compound	space group	functional	result
LaRh2Si2	No. 139	r²SCAN	one-dimensional r.m.s. amplitude of vibration of lanthanum atoms at 298 K 0.072 angstrom; one-dimensional r.m.s. amplitude of vibration of rhodium atoms at 298 K 0.063 angstrom; one-dimensional r.m.s. amplitude of vibration of silicon atoms at 298 K 0.074 angstrom
Ca2Pd3O8	R-3m	r²SCAN	one-dimensional r.m.s. amplitude of vibration of calcium atoms at 298 K 0.078 angstrom; one-dimensional r.m.s. amplitude of vibration of palladium atoms at 298 K 0.062 angstrom; one-dimensional r.m.s. amplitude of vibration of oxygen atoms at 298 K 0.079 angstrom
Sm3ReO7	No. 38	r²SCAN	one-dimensional r.m.s. amplitude of vibration of samarium atoms at 298 K 0.073 angstrom; one-dimensional r.m.s. amplitude of vibration of rhenium atoms at 298 K 0.060 angstrom; one-dimensional r.m.s. amplitude of vibration of oxygen atoms at 298 K 0.095 angstrom
K2Al2Si3O10	Fdd2	r²SCAN	one-dimensional r.m.s. amplitude of vibration of potassium atoms at 298 K 0.203 angstrom; one-dimensional r.m.s. amplitude of vibration of aluminum atoms at 298 K 0.093 angstrom; one-dimensional r.m.s. amplitude of vibration of silicon atoms at 298 K 0.091 angstrom; one-dimensional r.m.s. amplitude of vibration of oxygen atoms at 298 K 0.124 angstrom
AuPClF3	No. 62	r²SCAN+rVV10	one-dimensional r.m.s. amplitude of vibration of gold atoms at 298 K 0.160 angstrom; one-dimensional r.m.s. amplitude of vibration of phosphorus atoms at 298 K 0.157 angstrom; one-dimensional r.m.s. amplitude of vibration of chlorine atoms at 298 K 0.182 angstrom; one-dimensional r.m.s. amplitude of vibration of fluorine atoms at 298 K 0.192 angstrom
MnSn2I6	No. 162	r²SCAN+U+rVV10	one-dimensional r.m.s. amplitude of vibration of manganese atoms at 298 K 0.165 angstrom; one-dimensional r.m.s. amplitude of vibration of tin atoms at 298 K 0.163 angstrom; one-dimensional r.m.s. amplitude of vibration of iodine atoms at 298 K 0.163 angstrom
wurtzstannite Cu2ZnSiSe4	-	r²SCAN	one-dimensional r.m.s. amplitude of vibration of copper atoms at 298 K 0.125 angstrom; one-dimensional r.m.s. amplitude of vibration of zinc atoms at 298 K 0.114 angstrom; one-dimensional r.m.s. amplitude of vibration of silicon atoms at 298 K 0.088 angstrom; one-dimensional r.m.s. amplitude of vibration of selenium atoms at 298 K 0.095 angstrom
SrGaAlSe4	No. 125	r²SCAN+rVV10	one-dimensional r.m.s. amplitude of vibration of strontium atoms at 298 K 0.119 angstrom; one-dimensional r.m.s. amplitude of vibration of gallium atoms at 298 K 0.103 angstrom; one-dimensional r.m.s. amplitude of vibration of aluminum atoms at 298 K 0.101 angstrom; one-dimensional r.m.s. amplitude of vibration of selenium atoms at 298 K 0.104 angstrom
CsAlBP2O8(OH)	P21/c	r²SCAN	one-dimensional r.m.s. amplitude of vibration of cesium atoms at 298 K 0.119 angstrom; one-dimensional r.m.s. amplitude of vibration of aluminum atoms at 298 K 0.071 angstrom; one-dimensional r.m.s. amplitude of vibration of hydrogen atoms at 298 K 0.177 angstrom; one-dimensional r.m.s. amplitude of vibration of boron atoms at 298 K 0.076 angstrom; one-dimensional r.m.s. amplitude of vibration of phosphorus atoms at 298 K 0.067 angstrom; one-dimensional r.m.s. amplitude of vibration of oxygen atoms at 298 K 0.091 angstrom
RbSr(CO3)F	No. 187	r²SCAN	one-dimensional r.m.s. amplitude of vibration of rubidium atoms at 298 K 0.128 angstrom; one-dimensional r.m.s. amplitude of vibration of strontium atoms at 298 K 0.091 angstrom; one-dimensional r.m.s. amplitude of vibration of carbon atoms at 298 K 0.101 angstrom; one-dimensional r.m.s. amplitude of vibration of oxygen atoms at 298 K 0.129 angstrom; one-dimensional r.m.s. amplitude of vibration of fluorine atoms at 298 K 0.163 angstrom
Fe3Ge2	R-3m	r²SCAN	one-dimensional r.m.s. amplitude of vibration of iron atoms at 298 K 0.070 angstrom; one-dimensional r.m.s. amplitude of vibration of germanium atoms at 298 K 0.077 angstrom
stannite-type Cu2ZnSiS4	-	r²SCAN	one-dimensional r.m.s. amplitude of vibration of copper atoms at 298 K 0.117 angstrom; one-dimensional r.m.s. amplitude of vibration of zinc atoms at 298 K 0.105 angstrom; one-dimensional r.m.s. amplitude of vibration of silicon atoms at 298 K 0.081 angstrom; one-dimensional r.m.s. amplitude of vibration of sulfur atoms at 298 K 0.088 angstrom
Ac2BiIrO8	No. 2	r²SCAN	one-dimensional r.m.s. amplitude of vibration of bismuth atoms at 298 K 0.070 angstrom; one-dimensional r.m.s. amplitude of vibration of actinium atoms at 298 K 0.078 angstrom; one-dimensional r.m.s. amplitude of vibration of iridium atoms at 298 K 0.065 angstrom; one-dimensional r.m.s. amplitude of vibration of oxygen atoms at 298 K 0.095 angstrom
ZrCuSiAs-type LaMnAsO	P4/nmm	r²SCAN	one-dimensional r.m.s. amplitude of vibration of lanthanum atoms at 298 K 0.075 angstrom; one-dimensional r.m.s. amplitude of vibration of manganese atoms at 298 K 0.090 angstrom; one-dimensional r.m.s. amplitude of vibration of arsenic atoms at 298 K 0.087 angstrom; one-dimensional r.m.s. amplitude of vibration of oxygen atoms at 298 K 0.084 angstrom
CsAuSe3	No. 15	r²SCAN+rVV10	one-dimensional r.m.s. amplitude of vibration of cesium atoms at 298 K 0.198 angstrom; one-dimensional r.m.s. amplitude of vibration of gold atoms at 298 K 0.157 angstrom; one-dimensional r.m.s. amplitude of vibration of selenium atoms at 298 K 0.166 angstrom
InPO4·2H2O	No. 14	r²SCAN	one-dimensional r.m.s. amplitude of vibration of indium atoms at 298 K 0.083 angstrom; one-dimensional r.m.s. amplitude of vibration of hydrogen atoms at 298 K 0.173 angstrom; one-dimensional r.m.s. amplitude of vibration of phosphorus atoms at 298 K 0.079 angstrom; one-dimensional r.m.s. amplitude of vibration of oxygen atoms at 298 K 0.115 angstrom
CoInTeO6	No. 149	r²SCAN+U	one-dimensional r.m.s. amplitude of vibration of cobalt atoms at 298 K 0.053 angstrom; one-dimensional r.m.s. amplitude of vibration of indium atoms at 298 K 0.061 angstrom; one-dimensional r.m.s. amplitude of vibration of tellurium atoms at 298 K 0.050 angstrom; one-dimensional r.m.s. amplitude of vibration of oxygen atoms at 298 K 0.070 angstrom
Ba3Co3(TeO6)(PO4)2	P321	r²SCAN+U	one-dimensional r.m.s. amplitude of vibration of barium atoms at 298 K 0.095 angstrom; one-dimensional r.m.s. amplitude of vibration of cobalt atoms at 298 K 0.092 angstrom; one-dimensional r.m.s. amplitude of vibration of phosphorus atoms at 298 K 0.081 angstrom; one-dimensional r.m.s. amplitude of vibration of tellurium atoms at 298 K 0.083 angstrom; one-dimensional r.m.s. amplitude of vibration of oxygen atoms at 298 K 0.115 angstrom
ZrGeO4	No. 141	r²SCAN	one-dimensional r.m.s. amplitude of vibration of zirconium atoms at 298 K 0.055 angstrom; one-dimensional r.m.s. amplitude of vibration of germanium atoms at 298 K 0.056 angstrom; one-dimensional r.m.s. amplitude of vibration of oxygen atoms at 298 K 0.081 angstrom
NdAlO3	No. 167	r²SCAN	one-dimensional r.m.s. amplitude of vibration of neodymium atoms at 298 K 0.063 angstrom; one-dimensional r.m.s. amplitude of vibration of aluminum atoms at 298 K 0.054 angstrom; one-dimensional r.m.s. amplitude of vibration of oxygen atoms at 298 K 0.073 angstrom
Rb2CeO3	No. 12	r²SCAN	one-dimensional r.m.s. amplitude of vibration of rubidium atoms at 298 K 0.141 angstrom; one-dimensional r.m.s. amplitude of vibration of cerium atoms at 298 K 0.081 angstrom; one-dimensional r.m.s. amplitude of vibration of oxygen atoms at 298 K 0.106 angstrom
MnCoGe	No. 156	r²SCAN	one-dimensional r.m.s. amplitude of vibration of manganese atoms at 298 K 0.079 angstrom; one-dimensional r.m.s. amplitude of vibration of cobalt atoms at 298 K 0.088 angstrom; one-dimensional r.m.s. amplitude of vibration of germanium atoms at 298 K 0.084 angstrom
Sr(OH)2·H2O	No. 26	r²SCAN+rVV10	one-dimensional r.m.s. amplitude of vibration of strontium atoms at 298 K 0.096 angstrom; one-dimensional r.m.s. amplitude of vibration of oxygen atoms at 298 K 0.120 angstrom; one-dimensional r.m.s. amplitude of vibration of hydrogen atoms at 298 K 0.175 angstrom
CaH2P4O12	No. 14	r²SCAN	one-dimensional r.m.s. amplitude of vibration of calcium atoms at 298 K 0.098 angstrom; one-dimensional r.m.s. amplitude of vibration of hydrogen atoms at 298 K 0.165 angstrom; one-dimensional r.m.s. amplitude of vibration of phosphorus atoms at 298 K 0.099 angstrom; one-dimensional r.m.s. amplitude of vibration of oxygen atoms at 298 K 0.128 angstrom
Sr3Rh2O6	R-3c	r²SCAN	one-dimensional r.m.s. amplitude of vibration of strontium atoms at 298 K 0.076 angstrom; one-dimensional r.m.s. amplitude of vibration of rhodium atoms at 298 K 0.062 angstrom; one-dimensional r.m.s. amplitude of vibration of oxygen atoms at 298 K 0.080 angstrom
LaPaN2Te	I4mm	r²SCAN	one-dimensional r.m.s. amplitude of vibration of lanthanum atoms at 298 K 0.071 angstrom; one-dimensional r.m.s. amplitude of vibration of protactinium atoms at 298 K 0.067 angstrom; one-dimensional r.m.s. amplitude of vibration of nitrogen atoms at 298 K 0.080 angstrom; one-dimensional r.m.s. amplitude of vibration of tellurium atoms at 298 K 0.100 angstrom
Fe2P2O7	No. 14	r²SCAN+U	one-dimensional r.m.s. amplitude of vibration of iron atoms at 298 K 0.084 angstrom; one-dimensional r.m.s. amplitude of vibration of phosphorus atoms at 298 K 0.071 angstrom; one-dimensional r.m.s. amplitude of vibration of oxygen atoms at 298 K 0.106 angstrom
KNdGeS4	No. 4	r²SCAN+rVV10	one-dimensional r.m.s. amplitude of vibration of potassium atoms at 298 K 0.165 angstrom; one-dimensional r.m.s. amplitude of vibration of neodymium atoms at 298 K 0.107 angstrom; one-dimensional r.m.s. amplitude of vibration of germanium atoms at 298 K 0.105 angstrom; one-dimensional r.m.s. amplitude of vibration of sulfur atoms at 298 K 0.121 angstrom
CuInGa4Te8	No. 111	r²SCAN+rVV10	one-dimensional r.m.s. amplitude of vibration of copper atoms at 298 K 0.136 angstrom; one-dimensional r.m.s. amplitude of vibration of indium atoms at 298 K 0.120 angstrom; one-dimensional r.m.s. amplitude of vibration of gallium atoms at 298 K 0.115 angstrom; one-dimensional r.m.s. amplitude of vibration of tellurium atoms at 298 K 0.112 angstrom
Ag2CuFeO4	No. 10	r²SCAN+U	one-dimensional r.m.s. amplitude of vibration of silver atoms at 298 K 0.092 angstrom; one-dimensional r.m.s. amplitude of vibration of copper atoms at 298 K 0.069 angstrom; one-dimensional r.m.s. amplitude of vibration of iron atoms at 298 K 0.076 angstrom; one-dimensional r.m.s. amplitude of vibration of oxygen atoms at 298 K 0.080 angstrom
Cu6Sn5	C2/c	r²SCAN	one-dimensional r.m.s. amplitude of vibration of copper atoms at 298 K 0.100 angstrom; one-dimensional r.m.s. amplitude of vibration of tin atoms at 298 K 0.095 angstrom
SrCaSn	No. 62	r²SCAN	one-dimensional r.m.s. amplitude of vibration of strontium atoms at 298 K 0.122 angstrom; one-dimensional r.m.s. amplitude of vibration of calcium atoms at 298 K 0.113 angstrom; one-dimensional r.m.s. amplitude of vibration of tin atoms at 298 K 0.107 angstrom